First-principles data

PBEsol ΔSCF on r²SCAN+rVV10 geometries predicts that a surface Cu atom (bonded to H and 7 Cu; level with the adsorbate-free surface's top heavy atom; one of 2 alike) beside the adsorbed product of the step H2O → OH* + H* (H2O dissociates at a bond to H) on clean (110) surface of copper (surface coverage 0.93 nm⁻²) (remark: the product may have lower forms) has a core-level Cu 2p3/2 binding energy (from the Fermi level, calibrated to one measured line) of 932.60 eV and a core-level Cu 2p3/2 binding-energy shift (relative to the substrate's own line) of -0.21 eV.